First-principles data

At the r²SCAN level, a (100)-oriented film of PdGa3 (about 8 Å thick, with Si for the outermost Ga) (remark: doubtful) shows an electronic density of states near the Fermi level (within about 0.2 eV) of 0.288 states/eV per atom.

According to HSEsol+SOC, the (10-11) face of trigonal BaAl2Ti2O8 (P-3, no. 147) (8.2 Å film) (remark: doubtful: it includes the strain energy of another functional's geometry) has a specific surface energy of 0.82 J m-2.

According to LDA, the (100) face of monoclinic Mg2Ga2Al3 (C2/m, no. 12) (4.7 Å film) has an electronic density of states near the Fermi level (within about 0.2 eV) of 0.401 states/eV per atom.

According to r²SCAN, the (101) surface of TiRu5Si4 (P4/mmm) (8.6 Å film) has a vacuum work function of 4.32 eV.

According to TM, the Bi(Ta) defect in orthorhombic TaWN2 (Cmc21, no. 36) (1 in 8) has an electronic density of states near the Fermi level (within about 0.4 eV) of 0.365 states/eV per atom.

At the r²SCAN0 level, the P(Te) defect in triclinic Ag2ZnSnS3Te (P1, no. 1) (1 in 4) shows a cell spin magnetic moment of 1 μ_B and a maximum local spin moment of 0.405 μ_B.

According to LDA, a two-dimensional structure of monoclinic ordered ZrSe1.5Te0.5 (Cm, no. 8) (2 layers) has an electronic density of states near the Fermi level (within about 0.2 eV) of 0.140 states/eV per atom.

At the mTASK level, the Br(Se) defect in cubic Se (Pm-3m, no. 221) (1 in 32) shows an electronic density of states near the Fermi level (within about 0.4 eV) of 0.466 states/eV per atom.

At the r²SCAN level, the (101) face of tetragonal Zr4IrPt (P4/mcc, no. 124) (4.2 Å film) shows a calculated VBM–CBM gap of 0.00 eV.

At the SevenNet-l3i5 (machine-learned potential) level, Zr substituting for Hf in Hf2Ta3Nb3C8 (C2/m) (1 in 4) shows a substitutional energy of 0.32 eV.

According to r²SCAN, the (11-20) surface of RuIr2Si2 (P-3m1) (11.9 Å film) has a calculated VBM–CBM gap of 0.00 eV.

At the HSE06 level, orthorhombic TaNbWSi6 (Fmm2, no. 42) shows an electronic density of states near the Fermi level (within about 0.2 eV) of 0.213 states/eV per atom.

According to r²SCAN+rVV10, the Pb(Y) defect in rhombohedral YScAl2N4 (R3m, no. 160) (1 in 4) has a cell spin magnetic moment of 0.969 μ_B and a maximum local spin moment of 0.148 μ_B.

At the PET-OMAD-S (machine-learned potential) level, MgPd6Zn5 (Cmmm) shows a bulk modulus of 142 GPa.

At the WC level, the (001) face of tetragonal WNi8 (I4/mmm, no. 139) (5.3 Å film) (remark: doubtful: it includes the strain energy of another functional's geometry) shows a specific surface energy of 3.27 J m-2.

According to HSE06, tetragonal ordered ScAs0.5Sb0.5 (P4/mmm, no. 123) has a calculated VBM–CBM gap of 0.00 eV.

According to HSE06, the (101) face of tetragonal TaRu3Si2 (P4/mmm, no. 123) (11.1 Å film) (remark: doubtful: it includes the strain energy of another functional's geometry) has a specific surface energy of 2.66 J m-2.

According to PBEsol, the Ca(La)^0 defect in cubic CaLaCo4 (F-43m, no. 216) (24-atom cell, from the pure elements) has a formation enthalpy of 0.62 eV.

At the MS1 level, the (10-10) face of trigonal In2AlAs3 (P-3m1, no. 164) (16.9 Å film) shows an electronic density of states near the Fermi level (within about 0.2 eV) of 0.375 states/eV per atom.

At the SevenNet-l3i5 (machine-learned potential) level, the Cd(Zn) defect in tetragonal Sc4Co3Zn (P4/mmm, no. 123) (1 in 4) shows a substitutional energy of 0.28 eV.

According to r²SCAN+D4, the Al(In) defect in rock-salt InP (1 in 16) has an electronic density of states near the Fermi level (within about 0.4 eV) of 0.448 states/eV per atom.

According to HSE06, the Cd(Si) defect in eulytite (Bi4Si3O12) (1 in 6) (remark: doubtful: it includes the strain energy of another functional's geometry) has a substitutional energy of 10.64 eV.

At the r²SCAN+D3(BJ) level, orthorhombic Ag2SnSTe2 (Cmc21, no. 36) shows a mean atomic volume of 29.6 Å^3/atom.

At the r²SCAN level, the (100) face of tetragonal MnNiCu2 (I4/mmm, no. 139) (7.0 Å film) (remark: doubtful: it includes the strain energy of another functional's geometry) shows a specific surface energy of 1.92 J m-2.